With LAK with a full core hole on r²SCAN geometries, we obtain for an O atom (of a hydroxyl; neighbours Ga at 1.96 Å (which has 5 O), Ga at 2.28 Å (5 O), In at 2.28 Å (6 O); H at 0.990 Å; 0.99 Å from the defect) at interstitial H (charge +1; as a hydroxyl; nearest metals Ga at 2.4 Å, In at 2.6 Å, Ga at 2.7 Å, In at 2.7 Å and Ga at 2.8 Å) in amorphous ternary oxide containing indium and gallium in a mole ratio of 2 to 1 (broadening of 1 eV, energy axis shifted so the ZnO peak matches experiment) (remark: such values missed their lab check; a learned potential made the glass) an onset of the O K-edge absorption (where the cross-section reaches 0.25 Mb) of 534.23 eV, a centroid of the O K-edge absorption (over 528 to 548 eV) of 539.39 eV, a peak energy of the O K-edge absorption (1st of 2 peaks) of 535.9 eV and a peak energy of the O K-edge absorption (2nd of 2 peaks) of 537.4 eV.